DFT results

According to DFT-r2SCAN, Ac2ZrTiO6 (P21/c) has a magnetization M of 0.00 μB per atom.
At the r2SCAN+U level, monoclinic AgTiCl₆ (No. 4) shows a magnetization M of 0.00 μB per atom.
At the DFT-PBE level, CuHgSeBr (Pmma) shows a magnetization M of 0.00 μB per atom.
According to HSEsol, Rb2LaBr5 (Pnma) has a magnetization M of 0.00 μB per atom.
According to DFT-r2SCAN, cubic Cs₂PdCl₆ (No. 225) has a magnetization M of 0.00 μB per atom.
At the DFT-r2SCAN level, trigonal RbSnF₃ (No. 159) shows a magnetization M of 0.00 μB per atom.
At the DFT-r2SCAN level, hexagonal Pd₆In₂B (No. 189) shows a magnetization M of 0.00 μB per atom.
According to DFT-PBE, Zr3Zn (Pm-3m) has a magnetization M of 0.00 μB per atom.
According to DFT-r2SCAN, Ba5MoSi2O12 (C2) has a magnetization M of 0.00 μB per atom.
At the r2SCAN+rVV10 level, K2Zn3Te4 (P42/nnm) shows a magnetization M of 0.00 μB per atom.
At the r2SCAN+rVV10 level, YbCN2 (R-3m) shows a magnetization M of 0.00 μB per atom.
According to DFT-r2SCAN, orthorhombic ScCoC₂ (No. 38) has a magnetization M of 0.00 μB per atom.
According to r2SCAN+rVV10, NaCuPdBr6 (R3) has a magnetization M of 0.00 μB per atom.
According to DFT-PBE, Mg2B2O5 (P-1) has a magnetization M of 0.00 μB per atom.
According to DFT-r2SCAN, tetragonal Cs₃Zr₂F₁₁ (No. 139) has a magnetization M of 0.00 μB per atom.
According to DFT-PBE, rhombohedral KIrSe₂ (No. 166) has a magnetization M of 0.00 μB per atom.